Q: What does MACE-MPA-0 (machine-learned potential) give for Si4C2SnGe [Pm]?
A: The bulk modulus B_0 is 98 GPa.

Q: What does PET-OMat-S (machine-learned potential) give for LiCuTi4S8 [F-43m]?
A: The bulk modulus B_0 is 75 GPa.

Q: What does SevenNet-l3i5 (machine-learned potential) give for Hf4TiC5 [R-3m]?
A: The bulk modulus B_0 is 242 GPa.

Task: estimate the GFN1-xTB (tight binding) result for ordered Al0.75Ga0.25As [P-43m].
Answer: bulk modulus B_0 65 GPa

Task: estimate the PET-MAD-S 1.6 (machine-learned potential) result for InGa3P2Sb2 [Fmm2].
Answer: bulk modulus B_0 58 GPa

Q: What does MACE-MPA-0 (machine-learned potential) give for ordered Hg0.6Zn0.4Te [Imm2]?
A: The bulk modulus B_0 is 37 GPa.

Q: What does PET-OMat-S (machine-learned potential) give for Cs3VCr2F12 [Amm2]?
A: The bulk modulus B_0 is 28 GPa.

Task: estimate the DFT-r2SCAN result for ilmenite-type NaNbO3.
Answer: bulk modulus B_0 87 GPa
In the lab, NaNbO3 (Pbcm) shows a bulk modulus of 157.5 GPa (298 K).